Computed values

Measurements on ZrC (Fm-3m) find a C44 of 159.3 GPa (single crystal, 298 K, carbon-deficient, ZrC0.89 to ZrC0.94), a Poisson's ratio of 0.19 (298 K), a longitudinal speed of sound of 8.24 km/s (298 K) and a Debye temperature of 700 K (from elastic constants, per gram-atom basis, average or preferred value). Within LDA, B1 ZrC is found to have an elastic tensor component C44 of 158.2 GPa, a Poisson's ratio from the Hill-averaged bulk and shear moduli of 0.212, a polycrystalline longitudinal sound velocity of 8.396 km s⁻¹, a S-wave velocity of the polycrystalline material of 5.076 km s⁻¹ and a Debye characteristic temperature from elastic data of 718.8 K.

Within r2SCAN, RbGdSeS (P2/m) (remark: without LO-TO splitting) is found to have a highest Γ-point phonon frequency of 240 1/cm.

Within BEEF-vdW, La4Ag3Au (P4/mmm) (at 2 GPa) is found to have a mean atomic volume of 27.5 Å³ per atom.

Within PET-MAD-S 1.6 (machine-learned potential), ScTiRuIn (P4mm) is found to have a shear modulus (VRH average) of 48.40 GPa, a Hill-averaged Young's modulus of 122.8 GPa, an elastic tensor component C11 of 205.0 GPa, an elastic tensor component C12 of 27.91 GPa, an elastic tensor component C13 of 68.26 GPa and an elastic tensor component C33 of 93.40 GPa.

Mo4IrRhCo2 (P4/mmm) was studied in LDA, where its mean atomic volume equals 13.3 Å³ per atom.

HfTa (Pm-3m) (-2.25% biaxial strain in the (001) plane) was studied in PBEsol (remark: without LO-TO splitting), where its highest Γ-point phonon frequency equals 144 1/cm.

Within PBEsol, AuAsSe4 (C2/c) is found to have a hole effective mass (harmonic mean over directions) of 0.571 m0.

Within PBEsol, an ultrathin sheet of PuI3 is found to have a lowest optical-branch frequency at the BZ center (negative for an imaginary mode) of 35.91 1/cm.

Within PET-OMAD-S (machine-learned potential), La4AgAuPb4 (Cm) is found to have a lowest optical-branch frequency at the BZ center (negative for an imaginary mode) of 21.17 1/cm.

Within r2SCAN, Pb7S5Se2 (R-3m) is found to have an E_form of -0.68 eV per atom.

AsF4 (P1) was studied in r²SCAN+D3(BJ), where its conduction-band effective mass equals 1.46 m0.

Within SevenNet-l3i5 (machine-learned potential), Mn3Pd11 (C2/m) is found to have a mean atomic volume of 15.0 Å³ per atom.